formula; system; theory; remark; effective coordination number of Pb; largest displacement of Pb from its ideal site [Å]; largest displacement of O from its ideal site [Å]; largest displacement of F from its ideal site [Å]
anatase TiO2 with 1 Pb for Ti and 2 F for O in 16 formula units; lowest arrangement found, stress-free, space group P-4m2; r²SCAN+rVV10; not checked against measurements; 6; 0.00; 0.59; 0.85